Calculated properties

| Formula | Space group | System | Theory | Remark | Formation enthalpy [eV] |
|---|---|---|---|---|---|
| ScAg₂Sb | P4/mmm | Sb_Sc⁰ center, vs. pure elements, 32 atoms/cell | GGA-PBEsol | - | 3.33 |
| W4Ni9 | R-3m | neutral W vacancy (16-fold site), 52-atom cell, Ni-rich | r²SCAN+rVV10 | - | 3.53 |
| CuAl₇ | P1 | V_Al⁰ center (next to 10 Al and 2 Cu), supercell size: 32 atoms, chemical potential limit: Al-rich | r²SCAN+D4 | doubtful: it includes the strain energy of another functional's geometry | 0.91 |
| CdZn4SeTe4 | Cm | neutral Te vacancy (site 1 of 4), 30-atom cell, from the pure elements | r²SCAN | - | 3.12 |
| Y2IrRh3Ge4 | P-4m2 | neutral Ir interstitial, 30-atom cell, from the pure elements | GGA-PBEsol | - | 2.34 |
| Ir₃Rh | P4/mmm | V_Ir⁰ center (next to 12 Ir), supercell size: 32 atoms, chemical potential limit: Ir-rich | GGA-PBEsol | - | 1.94 |
| Pd₈Si₂S | P-1 | Pd_Si⁰ center, vs. pure elements, 33 atoms/cell | r²SCAN | - | 2.86 |
| SrMg₂Rh₂ | P4/mbm | Sr_Mg⁰ center, vs. pure elements, 30 atoms/cell | GGA-PBEsol | - | 1.19 |
| RhNi₃Se₈ | P-3m1 | Se_Ni⁰ center, vs. pure elements, 36 atoms/cell | r²SCAN+D3(BJ) | - | 1.82 |
| In5GaAs4Sb2 | Pmm2 | neutral As vacancy (site 2 of 4), 24-atom cell, from the pure elements | GGA-PBEsol | - | 2.29 |
| Pt₅CuP | P4/mmm | Nᵢ⁰ center, vs. pure elements, 28 atoms/cell | PET-OMAD-S (machine-learned potential) | - | 2.10 |
| Fe3Al5 | P4/mmm | neutral Al vacancy (site 3 of 3), 32-atom cell, Al-rich | r²SCAN | doubtful | 2.23 |
| La₂Pd₆Sn | P-3 | Pdᵢ⁰ center, vs. pure elements, 27 atoms/cell | r²SCAN | - | 0.92 |
| ordered Cd₀.₂Zn₀.₈Te | Cm | V_Zn⁰ center (site 4 of 4), vs. pure elements, 30 atoms/cell | LDA | doubtful: it includes the strain energy of another functional's geometry | 2.45 |
| HfSn₂SiO₈ | Immm | V_O⁰ center (next to 1 Si and 2 Sn), vs. pure elements, 24 atoms/cell | r²SCAN | - | 3.92 |
| Sr₃Pt₇Au₂ | C2/m | Pt_Au⁰ center, vs. pure elements, 36 atoms/cell | r²SCAN | - | -0.06 |
| SnPtS₃Se | Cm | Sn_Pt⁰ center, vs. pure elements, 36 atoms/cell | r²SCAN+D3(BJ)-ATM | - | -0.29 |
| ZrTaC₂ | C2/m | V_Ta⁰ center, vs. pure elements, 32 atoms/cell | r²SCAN | doubtful: it includes the strain energy of another functional's geometry | 6.06 |
| Ge₂BiSbSe₅ | Cm | Bi_Sb⁰ center, vs. pure elements, 36 atoms/cell | r²SCAN | - | -0.36 |
| U2Rh2In | P4/mbm | neutral In vacancy, 30-atom cell, from the pure elements | HSE | doubtful: it includes the strain energy of another functional's geometry | 2.30 |
| Hf₆NS | P-31c | Krᵢ⁰ center, vs. pure elements, 32 atoms/cell | r²SCAN | - | 6.56 |
| PbSn₃S₄ | Pm | Pbᵢ⁰ center, vs. pure elements, 32 atoms/cell | vdW-DF3-opt1 | doubtful: it includes the strain energy of another functional's geometry | 2.78 |
| YScCu | I4mm | neutral Sc vacancy, 27-atom cell, from the pure elements | PET-OMat-S (machine-learned potential) | - | 1.31 |
| Ca2Pd4Ge3Si | P-4m2 | neutral Pd vacancy (site 3 of 3), 30-atom cell, from the pure elements | SevenNet-0 (machine-learned potential) | - | 1.31 |